Simulation summary

With r²SCAN, we obtain for H on O's site in a stack of monoclinic HfO2(010) between TiN(001) electrodes (9.9 Å from the electrode's outer plane at interface 1, in the monoclinic HfO2, at a site bonded to 3 Hf, 9.4×10¹³ per cm²) (remark: one site in one model) a q at EF of the electrode of 1 e, a Bader electron transfer from the defect to the electrode of 0.43, a Bader partial charge of H of -0.64 e and a minimum bond length at the H atom (H–Hf bond) of 2.09 angstrom.
With HSE, we obtain for an O vacancy in a stack of monoclinic HfO2(010) between Mo(110) electrodes with 5.6 more O per nm² (7.3 Å from the electrode's outer plane at interface 1, in the monoclinic HfO2, at a site bonded to 3 Hf, 9.4×10¹³ per cm²) (remark: one site in one model; another charge is nearly as low) a q at EF of the electrode of 1 e, a Bader electron transfer from the defect to the electrode of 0.39 and a shortest Hf···Hf distance across the vacancy site of 3.43 angstrom.
Calculations on F_O in a stack of (010)-oriented m-ZrO2 between (001)-oriented TiN electrodes (9.8 Å from the electrode's outer plane at interface 1, in the monoclinic ZrO2, at a site bonded to 3 Zr, 9.2×10¹³ per cm²) with HSE (remark: one site in one model) yield a q at EF of the electrode of 1 e, a Bader electron transfer from the defect to the electrode of 0.38, a minimum bond length at the F atom (F–Zr bond) of 2.18 angstrom and a Bader partial charge of F of -0.82 e.
Calculations on an O vacancy in a stack of amorphous HfO2 between W(110) electrodes with 6.2 more O per nm² (7.9 Å from the electrode's outer plane at interface 1, in the amorphous HfO2, at a site bonded to 3 Hf, 8.8×10¹³ per cm²) with LAK (remark: one site in one model; only metastable here; another charge is nearly as low) yield a q at EF of the electrode of 0.00 e and a Bader electron transfer from the defect to the electrode of -0.02.